Computed values

- the gas-phase reaction Si(NMe2)3(OtBu) → Si(NMe2)2(OtBu) + NMe2: PBE0-D3(BJ) Si-N distance to the leaving ligand in the reactant 1.719 Å, total Wiberg-Mayer bond order to the leaving ligand 0.82, relaxed force constant of the bond that breaks 418 N/m, Bader charge on the leaving ligand in the reactant -0.79 e, electronic dissociation energy to unrelaxed fragments 419 kJ/mol
- gas-phase reaction SiMe3(NMe2) → SiMe3 + NMe2: PBE0-D3(BJ) Si-N distance to the leaving ligand in the reactant 1.735 Å, total Wiberg-Mayer bond order to the leaving ligand 0.84, relaxed force constant of the bond that breaks 375 N/m, Bader charge on the leaving ligand in the reactant -0.79 e, electronic dissociation energy to unrelaxed fragments 390 kJ/mol
- gas-phase reaction SiF3(NSi2H6) → SiF3 + NSi2H6, NSi2H6: disilylamido: PBE0-D3(BJ) Si-N distance to the leaving ligand in the reactant 1.681 Å, total Wiberg-Mayer bond order to the leaving ligand 0.87, relaxed force constant of the bond that breaks 487 N/m, Bader charge on the leaving ligand in the reactant -0.75 e, electronic dissociation energy to unrelaxed fragments 521 kJ/mol
- gas-phase reaction SiMe3(hmds) → SiMe3 + hmds, hmds: bis(trimethylsilyl)amido: PBE0-D3(BJ) Si-N distance to the leaving ligand in the reactant 1.753 Å, total Wiberg-Mayer bond order to the leaving ligand 0.84, relaxed force constant of the bond that breaks 346 N/m, Bader charge on the leaving ligand in the reactant -0.78 e, electronic dissociation energy to unrelaxed fragments 476 kJ/mol
- gas-phase reaction SiMe3(NCO) → SiMe3 + NCO: PBE0-D3(BJ) Si-N distance to the leaving ligand in the reactant 1.729 Å, total Wiberg-Mayer bond order to the leaving ligand 0.77, relaxed force constant of the bond that breaks 343 N/m, Bader charge on the leaving ligand in the reactant -0.86 e, electronic dissociation energy to unrelaxed fragments 523 kJ/mol
- gas-phase reaction SiH3(NsBu2) → SiH3 + NsBu2: PBE0-D3(BJ) Si-N distance to the leaving ligand in the reactant 1.716 Å, total Wiberg-Mayer bond order to the leaving ligand 0.90, relaxed force constant of the bond that breaks 427 N/m, Bader charge on the leaving ligand in the reactant -0.77 e, electronic dissociation energy to unrelaxed fragments 386 kJ/mol
- gas-phase reaction SiCl2(NH3) → SiCl2 + NH3: PBE0-D3(BJ) Si-N distance to the leaving ligand in the reactant 2.035 Å, total Wiberg-Mayer bond order to the leaving ligand 0.53, relaxed force constant of the bond that breaks 97 N/m, Bader charge on the leaving ligand in the reactant 0.05 e, electronic dissociation energy to unrelaxed fragments 112 kJ/mol
- gas-phase reaction Si(NMe2)3(OMe) → Si(NMe2)2(OMe) + NMe2: PBE0-D3(BJ) Si-N distance to the leaving ligand in the reactant 1.715 Å, total Wiberg-Mayer bond order to the leaving ligand 0.82, relaxed force constant of the bond that breaks 427 N/m, Bader charge on the leaving ligand in the reactant -0.78 e, electronic dissociation energy to unrelaxed fragments 418 kJ/mol
- the gas-phase reaction SiMe3(NH2) → SiMe3 + NH2: PBE0-D3(BJ) Si-N distance to the leaving ligand in the reactant 1.732 Å, total Wiberg-Mayer bond order to the leaving ligand 0.88, relaxed force constant of the bond that breaks 368 N/m, Bader charge on the leaving ligand in the reactant -0.79 e, electronic dissociation energy to unrelaxed fragments 453 kJ/mol